1. the gas-phase dissociative electron attachment e⁻ + Ir(OH) → Ir⁻ + OH: ωB97M-V//ωB97X-D3(BJ) (remark: not checked against measurements) thermochemical threshold energy at 0 K 1.96 eV
2. the gas-phase ion-pair formation e⁻ + SiMe3(OAc) → SiMe2(OAc)⁺ + CH3⁻ + e⁻: PBE0-D3(BJ)//ωB97X-D3(BJ) (remark: not checked against measurements) thermochemical threshold energy at 0 K 9.15 eV
3. gas-phase dissociative electron attachment e⁻ + GaCl(NMe2)2 → GaCl(NMe2)⁻ + NMe2: ωB97M-V//ωB97X-D3(BJ) (remark: not checked against measurements) thermochemical threshold energy at 0 K 0.69 eV
4. gas-phase DI channel e⁻ + SiOClBr → 2e⁻ + SiOCl⁺ + Br: B2GP-PLYP-D3(BJ)//ωB97X-D3(BJ) (remark: not checked against measurements) thermochemical threshold energy at 0 K 12.81 eV
5. gas-phase dissociative electron attachment e⁻ + SiH3(SMe) → SiH2(SMe)⁻ + H: CCSD(T)//ωB97X-D3(BJ) (remark: not checked against measurements) thermochemical threshold energy at 0 K 2.11 eV
6. process e⁻ + Ni(CO)$_2$(PF$_3$) → Ni(CO)$_2$ + PF$_3$⁻ (dissociative attachment, gas phase): ωB97M-V//ωB97X-D3(BJ) (remark: not checked against measurements) thermochemical threshold energy at 0 K 1.60 eV
7. reaction HfF$_4$(thf)(g) + e⁻ → HfF$_3$(thf)(g) + F⁻(g), thf: tetrahydrofuran: ωB97M-V//ωB97X-D3(BJ) (remark: not checked against measurements) thermochemical threshold energy at 0 K 3.70 eV
8. the gas-phase dissociative ionization e⁻ + Ga(SMe)3 → Ga(SMe)2 + SMe⁺ + 2 e⁻: B2GP-PLYP-D3(BJ)//ωB97X-D3(BJ) (remark: not checked against measurements) thermochemical threshold energy at 0 K 12.48 eV
9. gas-phase ion-pair formation e⁻ + SiMe3(SH) → SiMe2(SH)⁺ + CH3⁻ + e⁻: PBE0-D3(BJ)//ωB97X-D3(BJ) (remark: not checked against measurements) thermochemical threshold energy at 0 K 10.12 eV
10. dissociative electron ionisation of an isolated Mo(CO)₂(N₂) molecule into Mo(CO)(N₂)⁺, neutral CO and 2 outgoing electrons: B2GP-PLYP-D3(BJ)//ωB97X-D3(BJ) (remark: not checked against measurements) thermochemical threshold energy at 0 K 8.98 eV
11. gas-phase ion-pair formation e⁻ + ScHEt2 → ScHEt⁺ + C2H5⁻ + e⁻: ωB97M-V//ωB97X-D3(BJ) (remark: not checked against measurements) thermochemical threshold energy at 0 K 8.97 eV
12. SbO$_2$ + Br⁺ + 2e⁻ channel in the electron ionization of gas-phase SbO$_2$Br: PBE0-D3(BJ)//ωB97X-D3(BJ) (remark: not checked against measurements) thermochemical threshold energy at 0 K 13.77 eV
13. gas-phase ion-pair formation e⁻ + SiMeCl2 → SiMeCl⁺ + Cl⁻ + e⁻: ωB97M-V//ωB97X-D3(BJ) (remark: not checked against measurements) thermochemical threshold energy at 0 K 8.23 eV
14. gas-phase DI channel e⁻ + FeCl(CO)$_4$ → 2e⁻ + Fe(CO)$_4$⁺ + Cl: PBE0-D3(BJ)//ωB97X-D3(BJ) (remark: not checked against measurements; a ground state's spin is unsure) thermochemical threshold energy at 0 K 10.36 eV
15. dissociative electron capture by gaseous RuOCl₃ to give RuCl₃ + O⁻: CCSD(T)//ωB97X-D3(BJ) (remark: not checked against measurements; some of this molecule's thresholds have a large triples correction) thermochemical threshold energy at 0 K 2.86 eV
16. gas-phase electron-impact reaction e + C$_5$F$_{10}$O → CF$_3$CFC(O)CF$_3$⁺ + CF$_3$ + 2e with rearrangement of the cation, parent molecule: perfluoro(3-methyl-2-butanone): B2GP-PLYP-D3(BJ)//ωB97X-D3(BJ) (remark: this method's mean absolute error is over its lab check's limit) thermochemical threshold energy at 0 K 13.42 eV
17. gas-phase dissociative ionization e⁻ + Co(MeCp)H → CoH⁺ + MeCp + 2 e⁻: r2SCAN-D4//ωB97X-D3(BJ) (remark: not checked against measurements) thermochemical threshold energy at 0 K 11.37 eV
18. the gas-phase dissociative ionization e⁻ + Te(OH)(OMe) → Te(OH)⁺ + OCH3 + 2 e⁻: r2SCAN-D4//ωB97X-D3(BJ) (remark: not checked against measurements) thermochemical threshold energy at 0 K 10.72 eV
19. gas-phase ion-pair formation e⁻ + BMe2(NHtBu) → BMe2⁻ + NHtBu⁺ (rearranged) + e⁻: ωB97M-V//ωB97X-D3(BJ) (remark: not checked against measurements) thermochemical threshold energy at 0 K 10.42 eV
20. electron-attachment-induced SiH$_3$ loss from gas-phase Mg(SiH$_3$)$_2$ giving Mg(SiH$_3$)⁻: ωB97M-V//ωB97X-D3(BJ) (remark: not checked against measurements) thermochemical threshold energy at 0 K 1.27 eV
21. ionizing electron–Rh(PF$_3$)$_4$ collision in the gas phase that yields the Rh(PF$_3$)$_3$ cation, a neutral PF$_3$ fragment and 2 free electrons: r2SCAN-D4//ωB97X-D3(BJ) (remark: not checked against measurements) thermochemical threshold energy at 0 K 8.83 eV
22. BH + F⁻ channel of DEA to gaseous BHF: ωB97M-V//ωB97X-D3(BJ) (remark: not checked against measurements) thermochemical threshold energy at 0 K 2.95 eV
23. the gas-phase dissociative electron attachment e⁻ + pyrazole → C3H3N2⁻ (SMILES C1=C[N]N=C1) + H: CCSD(T)//ωB97X-D3(BJ) (remark: not checked against measurements) thermochemical threshold energy at 0 K 1.69 eV
24. the gas-phase dissociative ionization e⁻ + W(O)Me → WMe⁺ + O + 2 e⁻: CCSD(T)//ωB97X-D3(BJ) (remark: not checked against measurements) thermochemical threshold energy at 0 K 14.68 eV